Calculated properties

When an O atom (bonded to 3 In and 1 Zn; 3.91 Å from the defect) at interstitial H (charge -1; as H on metal; nearest metals In at 1.8 Å, Ga at 2.0 Å, Ga at 2.6 Å, Zn at 2.8 Å and In at 3.4 Å) in amorphous In-Ga-Zn-O (In:Ga:Zn = 5:1:3) is calculated with HSE06 on r²SCAN geometries (remark: such values missed their lab check; a learned potential made the glass; usually not the lowest form at this charge), the ¹⁷O C_Q is 2.85 MHz. We ran a collision-limit estimate on PBE0-D3(BJ) on the gas-phase reaction Sb(CF3)Cl2 → SbCl2 + CF3 (remark: not checked against measurements) and found that its log10(k∞,max/s⁻¹) at 200 °C is -3.7, its log10(k∞,max/s⁻¹) at 300 °C is 0.2 and its log10(k∞,max/s⁻¹) at 400 °C is 3.0.